Simulation summary

Compound & System & Theory & Remark & Fermi-level-referenced Si 2p binding energy (calibrated with one measured line) [eV] \\
\hline
monoclinic HfO$_{2}$(010) between platinum(111) electrodes & added Si atom (bonded to 5 O at 1.68 to 1.79 Å; 3.2 Å into the monoclinic HfO2(010) from the electrode's outer plane) at Si on Hf's site (3.2 Å into the monoclinic HfO2(010) from the electrode's outer plane) in a stack & PBEsol ΔSCF on r2SCAN geometries & atoms' shifts narrowly missed their lab check; one small model of the interface; atoms move off their sites; the oxide's binding energies are probably too high & 102.22 \\
amorphous SiO2 between TiN(001) electrodes with 1.7 more O per nm² & Si atom (bonded to 2 O at 1.66 to 1.76 Å, 1 N at 1.93 Å and 1 Ti at 2.56 Å; 2.9 Å from the defect's centre; 2.0 Å into the amorphous SiO2 from the electrode's outer plane) at H on O's site (2.0 Å into the amorphous SiO2 from the electrode's outer plane) in a stack & PBEsol ΔSCF on r2SCAN geometries & atoms' shifts narrowly missed their lab check; one small model of the interface; the oxide's binding energies are probably too high & 101.50 \\